formula, system, theory, remark, result
Pb at the Σ3 (112)[1-10] symmetric tilt grain boundary in bcc Mo, one solute atom per 0.73 nm², DFT-PBEsol, the same calculation in r2SCAN missed its lab check, "segregation energy at the most stable site, relative to a substitutional site in bulk Mo (negative = favorable segregation) -0.37 eV"
sphalerite (zinc sulfide), Zr_Zn defect, r2SCAN with HSE06 band edges, -, highest thermodynamically stable charge state 2 e; lowest stable charge state q 0.00 e